At the HSE06 on r²SCAN geometries level, an O atom (bonded to 1 In and 2 Ga; 3.94 Å from the defect) at an O vacancy holding one H (charge +1; as H on metal; the missing O was bonded to 3 Ga; nearest metals Ga at 1.9 Å, Ga at 1.9 Å, Ga at 2.6 Å, In at 3.2 Å and Ga at 3.3 Å) in amorphous In-Ga-O with In:Ga = 1:2 (remark: such values missed their lab check; a learned potential made the glass) shows a ¹⁷O quadrupole coupling C_Q (eQV_zz/h) of 5.83 MHz.

At the optB86b-vdW on r²SCAN geometries level, vacancy-assisted Zn migration in nickel silicide (Ni2Si) (Pnma) (Ni-substitutional, in a pair with V_Ni, axes chosen so that c > a > b) (remark: the same calculation in r2SCAN missed its lab check) shows an activation energy for diffusion with a frozen-in vacancy concentration of 0.98 eV.

At the PBEsol (partly with r²SCAN force constants) + T-matrix and Boltzmann transport level, In-site Ag in zinc indium gallium oxide (ZnInGaO4) (R3m) (ordered host lattice, charge-neutral defect with 2 unpaired electron spins, N_defect = 1 x 10^20 cm^-3) (remark: the same calculation in r2SCAN missed its lab check; leaves out scattering by the defect's spin or reorientation; the change in the bonds probably reaches beyond the atoms calculated; the real, disordered material conducts heat much less well) shows an in-plane (⊥ c) lattice thermal conductivity at 300 K of 24.4 W/(m·K) and a lattice thermal conductivity along the c axis at 300 K of 16.1 W/(m·K).

According to harmonic transition-state theory on rev-vdW-DF2, the reaction Zr(CH3NCH2)(N(CH3)2)3* → Zr(N(CH3)2)3* + CH3NCH2* on Al-terminated D023-ZrAl3(110) (remark: this method missed its lab check on barriers) has a base-10 logarithm of the forward reaction rate constant in s⁻¹ at 200 °C of 3.2, a base-10 logarithm of the forward reaction rate constant in s⁻¹ at 300 °C of 4.8, a base-10 logarithm of the forward reaction rate constant in s⁻¹ at 400 °C of 5.9 and a log10 kb (s⁻¹ per site, unit coverages) at 300 °C of 5.2.

According to transition-state theory on r²SCAN+rVV10, the etch step F2(g) → F (on a further Ge and a further Ge) + F (on the site's neighbour Ge), with the surface's Ge-Ge parted (the first reaction of F2 near the Si-Ge back bond of (*Ge)(*GeF)(*Si)SiF) on F-terminated Si0.5Ge0.5(100)-(2×1) with one F per dimer atom (near the site: one Ge that starts bonded to Si at 2.39, Ge at 2.44, Ge at 2.44 and Ge at 2.45 Å, 1.22 nm² cell) (remark: this method missed its lab check on barriers; another bond may react more easily; one random arrangement of the alloy) has a log₁₀ of the barrier-crossing rate (s⁻¹ per free site) from the gas phase at 600 °C and 1 Torr of 4.6.

According to PBEsol on HSE06 geometries, Si-site Hg in low quartz (SiO2) (charge +1, spin 3/2, about C1 symmetry, nucleus: Si with 4 O at 1.59 to 1.69 Å, 3.96 Å from the atom with the most spin) (remark: a lower, rearranged state exists; the ground state is unsure; the isotropic part lacks core polarization) has a ²⁹Si a_iso of 6.64 MHz and a ²⁹Si dipolar hyperfine coupling T (A∥ = a_iso + 2T) of -0.22 MHz.

According to DFT (r2SCAN), an O atom (bonded to 2 Ga and 1 Zn; 3.45 Å from the defect) at interstitial H (charge -1; as a hydroxyl; nearest metals Ga at 2.3 Å, Zn at 2.4 Å, In at 3.0 Å, Ga at 3.1 Å and In at 3.1 Å) in non-crystalline In–Ga–Zn oxide with [In]:[Ga]:[Zn] = 1:1:2 (remark: not checked against measurements; a learned potential made the glass; it may ionize in a larger cell; metals trap two of the electrons, and in HSE06 such forms are almost never as stable as charge +1; without the cell's charged background, about 0.2 eV higher per unit of positive charge; with the core hole its sign may differ) has an initial-state O 1s core-level shift (CLS) from the mean O binding energy in the defect-free film of 0.17 eV and an initial-state chemical shift of the O 1s XPS binding energy from the same atom's defect-free value of -0.15 eV.

According to RPBE//rev-vdW-DF2, the reaction Ru(chd)(CO)* → Ru(chd)* + CO* on Ru/Si-terminated CsCl-type RuSi(110) precovered with 14.4 Si per nm² (0.97 nm² cell, chd: 1,3-cyclohexadiene) (remark: this method puts whole depositions too far uphill; the surface itself rearranges; an adsorbed state may be short-lived) has a surface reaction energy ΔE, each adsorbate in its own cell of 0.53 eV.

At the DFT (r2SCAN) level, the nearest metal to an H on metal at interstitial H (charge -1) in non-crystalline In–Ga–Zn oxide with [In]:[Ga]:[Zn] = 5:1:6 (remark: such values missed their lab check, which had only other elements; a learned potential made the glass; some sites include a lasting rearrangement of the glass; most sites probably have a lower form) shows a mean magnitude of the ¹¹⁵In quadrupolar coupling constant C_Q over 9 sites where that atom is In of 205 MHz, a magnitude of the ¹¹⁵In NQCC C_Q, lowest of 9 In-occupied sites of 165 MHz, a largest ¹¹⁵In NMR quadrupolar coupling magnitude C_Q among 9 sites where the atom in question is indium of 250 MHz and a spread (1 s.d.) in the absolute value of the nuclear quadrupole coupling constant C_Q of ¹¹⁵In among 9 sites where the atom is indium of 30 MHz.

According to HSE06 on r²SCAN+rVV10 geometries, Hf0.5Zr0.5O2 (polar orthorhombic Pca2₁) doped with Sr on 3.12% of the cation sublattice and charge-balanced by vacancies on 1.56% of O sites ((111) epitaxial film, biaxial strain of +1%, alloy modelled by one Zr16Hf15SrO63 SQS, spatially uniform switching via a tetragonal structure) (remark: not checked against measurements) has a barrier height for polarization switching of 44.8 meV per formula unit.

According to r²SCAN + Landauer transport, the Mn impurity in the coherent twin boundary (Σ3 [1-10](111) symmetric tilt) of FCC Ir (substitutional solute on the Ir site, 1.3 atoms nm⁻²) (remark: this method missed its lab check on pure metals' clean boundaries; what a magnetic solute adds depends strongly on the functional; may not be converged) has an increase in resistance-area product over the clean boundary of 0.0822 fΩ m², a Sharvin-corrected specific resistance of 0.180 fΩ m², a ⟨R⟩, average electron reflection probability of 25.4 % and a Landauer conductance divided by cross-sectional area of 1.412 ×10¹⁵ S/m².

According to transition-state theory on HSE06-D3(BJ)//r²SCAN+rVV10, the ligand transfer F* + AlCl2(CH3) → Cl* + AlFCl(CH3), which hands Cl to a top Hf atom (originally bonded to 5 F and 3 O) on F-covered monoclinic HfO2(-111), 18.3 F atoms/nm² (surface unit cell of 1.31 nm²) (remark: r2SCAN+rVV10 missed its lab check on barriers; a higher saddle may lie on the way; a lower path may exist; other bonds change too; the barrier may be largely the molecule's release from another site; the products lie above the transition state; the starting site has a lower form; the surface is metastable, as it has a lower form) has a log10 r (r in s⁻¹ per free site) from the gas phase at 1 Torr, 350 °C of -1.6, a log10 of the rate constant (s⁻¹) from the adsorbed state at 150 °C of -6.5, a log10 of the rate constant (s⁻¹) from the adsorbed state at 250 °C of -2.9 and a log10 of the rate constant (s⁻¹) from the adsorbed state at 350 °C of -0.4.

According to r²SCAN+rVV10, an isolated Cu adatom at a close-packed step edge of Pd(100) (remark: the slab's magnetism may be an artefact) has an energy change on moving from the terrace to the foot of the step of -0.333 eV.

At the r²SCAN+rVV10 level, EtSH adsorbed on GaN(10-10), with one OH on each top Ga and one H on each top N (coverage 1.01 per nm², intact) shows an E_def,surf of 0.09 eV, an E_def(adsorbate) of 0.04 eV, a ΔE_int of the deformed adsorbate and slab of -0.67 eV and a non-local dispersion part of the adsorption energy of -0.29 eV.

At the DFT (r2SCAN) level, a free-standing 1.19 nm thick (111) film of Ag (Fm-3m) (slab of 5 atomic layers, ordered Cl adlayer (6.9 atoms/nm²) on the top surface, 300 K, transport along [1-21]) (remark: not checked against measurements; the adsorbed atoms are so close that they probably repel and overlap) shows a ballistic conductance divided by width (Gb/W) of 11.3 G₀/nm, a ballistic conductance per unit area of 0.737 ×10¹⁵ S/m², a bulk-normalized ballistic conductance per area of 0.849, a (σ/τ)/(σ/τ)_bulk at equal constant τ of 0.616 and a ballistic conductance ratio G/G_clean (same crystallographic direction) of 0.840.

At the r²SCAN+rVV10 level, a free-standing ZrO2 slab (parent phase: polar orthorhombic Pca21, orientation: (001), cation layers: 6) (polarization along c, 1×2 surface cell, positive and negative polar surfaces bearing 2 OH⁻ and 2 H⁺ respectively, Nd-doped (2 on Zr sites, with 1 O vacancy, per 53 Å² cell), dopants in the surface cation layer on the negative side) (remark: this method missed its lab check; includes a rearrangement of a face with the dopants in the middle) shows an E_seg (vs. film center, < 0 favorable) of -0.546 eV per Nd.

At the ωB97X-D3(BJ) level, the gas-phase proton-transfer reaction IrCl(CO)3 + H2O2 → Ir(OOH)(CO)3 + HCl shows a distance between the newly bonded Ir and O atoms in the first product of 1.98 Å, a Mayer bond order between the newly bonded Ir and O atoms in the first product of 0.72, a Hirshfeld partial charge on the Ir atom of the first product of 0.03 e, a length of the newly formed H–Cl bond in the second product of 1.28 Å and a H–Cl Mayer bond order in the second product (new bond) of 0.99.

At the DFT (r2SCAN) level, Fe migration by the interstitial mechanism in NbSi2 (P6222) shows a net atomic charge of Fe from Bader analysis, lowest-energy state of -1.46 e, a μ(Fe) in the lowest-energy state of 1.14 μB, a relaxation volume in the lowest-energy state of 13.7 Å^3, a shortest Fe-Si distance in the lowest-energy state of 2.12 Å and a shortest Fe-Nb distance in the lowest-energy state of 2.67 Å.

According to DFT (LDA), Hf0.5Zr0.5O2 (polar orthorhombic, No. 29) doped with Ca and Ta on 6.25% and 12.5% of the cation sites respectively (relaxed lattice parameters and positions (zero stress), one Hf13Zr13Ta4Ca2O64 SQS, no configurational averaging) has a mean static dielectric constant at fixed strain of 23.9, an ε11^S (static, a = long axis) of 21.0, a strain-clamped static dielectric constant εbb of 26.5 and a low-frequency dielectric constant along [001], the polar axis, at constant strain of 24.1.

At the DFT (r2SCAN) level, Se-doped BAs (F-43m, 6.25% of As sites substituted, 2.3×10²¹ cm⁻³) (neutral dopants on a regular lattice, r2SCAN cell of the dopant-free crystal, SOC off) (remark: the same calculation in HSE06 missed its lab check) shows a height of the Fermi level above the valence band top of 1.765 eV, an electron optical mass of 0.415 m_e and an intraband plasma frequency of 2.75 eV.

At the hybrid DFT (HSE06) level, F on O's site next to a vacancy of O in α-quartz GeO2 (P3121) (charge 0, spin 1/2, about C1 symmetry, nucleus: O with 2 Ge at 1.76 to 1.77 Å, 4.38 Å from the atom with the most spin) (remark: this charge is never the stable one) shows a ¹⁷O A_iso of -70.2 MHz, a ¹⁷O dipolar hyperfine coupling T (A∥ = a_iso + 2T) of -4.48 MHz, a ¹⁷O nuclear quadrupole coupling e²Qq/h of -7.05 MHz, an asymmetry parameter of the electric-field-gradient (EFG) tensor of 0.78, a Voronoi atomic spin population ρ of 0.047 electrons and a net s-electron spin within the atom's projector augmented-wave sphere of 0.008 electrons.

According to DFT (r2SCAN), titanium at the coherent interface between Rh(111) and Ru(0001) (solute coverage 1 atom per 0.75 nm², 1:1 coincidence cell, 0° rotation, Ru strained -0.6% and -0.6%) (remark: this method missed its lab check; an idealized interface, with no sites tried inside the Ru; the host has moments that may be an artifact; the conductor would break within itself first) has a Rice-Wang change in work of separation per solute atom, solute on the Rh fracture surface (negative if embrittling) of -0.56 eV and a Δ(2γ_int), solute on the Rh fracture surface of -0.12 J/m^2.

According to DFT (r2SCAN), an O atom (bonded to 4 In; 2.54 Å from the defect) at an O vacancy with one H 2.0 Å away (charge -1; as H on metal; the missing O was bonded to 3 In and 1 Zn; the metals nearest to the vacant site are Zn at 1.5 Å, In at 2.0 Å, In at 2.3 Å, In at 2.8 Å and In at 3.0 Å) in amorphous In-Zn-O with In:Zn = 1:1 (remark: not checked against measurements; a learned potential made the glass; it may ionize in a larger cell; metals trap two of the electrons, and in HSE06 such forms are almost never as stable as charge +1; without the cell's charged background, about 0.2 eV higher per unit of positive charge; with the core hole its sign may differ) has an initial-state O 1s core-level shift (CLS) from the mean O binding energy in the defect-free film of 0.17 eV and an initial-state chemical shift of the O 1s XPS binding energy from the same atom's defect-free value of -0.21 eV.

According to DFT (r2SCAN), the complex formed by La-site Sr and the H interstitial in rhombohedral LaAlO3 (C1-symmetric defect with net charge 0) has a hydrogen–oxygen bond distance in the defect center of 0.983 Å, a H···O distance from the defect H atom to the nearest acceptor it points toward of 1.724 Å and a total spin magnetic moment of 0 μB.